{"compound": "monoclinic AgCrP₂S₆", "space_group": "P2/c", "system": "+1.2% uniaxial strain parallel to [001]", "method": "HSE12s", "remark": "not the ground state", "net spin moment [μ_B/atom]": 0.30}
{"compound": "trigonal Al₃Ga₂InP₆", "space_group": "P3m1", "method": "PBEsol", "v_t (polycrystal) [km/s]": 3.574, "θ_D from the mean sound velocity [K]": 428.6}
{"compound": "rhombohedral As₂CrSe₆", "space_group": "R3", "system": "biaxially strained by +1.6% in the (0001) plane", "method": "HSEsol", "largest local spin magnetic moment μ_spin [μ_B]": 3.007}
{"compound": "monoclinic CdMg₂Se₃", "space_group": "C2/m", "method": "r2SCAN", "unit-cell parameter a [Å]": 20.39, "length of lattice vector b [Å]": 3.922, "c lattice constant [Å]": 6.801, "ρ_calc [g cm⁻³]": 5.154, "average distance from each atom to its closest neighbor [Å]": 2.761, "β angle of the conventional unit cell [degrees]": 109.5}
{"compound": "Ga4Al3P6As", "space_group": "R3m", "system": "+0.5% biaxial strain in the (10-10) plane", "method": "HSE06", "theoretical E_g^dir [eV]": 2.479}
{"compound": "tetragonal BaLaN₅Ti₂", "space_group": "P4/mmm", "system": "[001] axis strained by +1.5%, remaining dimensions unchanged", "method": "PET-OMat-S (machine-learned potential)", "elastic strain energy [meV atom⁻¹]": 2.116, "uniaxial stress (tension positive) [GPa]": 3.060}
{"compound": "MnIr2Sn4", "space_group": "R-3m", "system": "on the lattice of MnIr2Al4", "method": "PBEsol", "average distance from each atom to its closest neighbor [Å]": 2.516, "average Sn-site bond length (first coordination sphere) [Å]": 2.718}
{"compound": "SrLaGa8", "space_group": "C2/m", "method": "MACE-MPA-0 (machine-learned potential)", "formation enthalpy [eV/atom]": -0.47}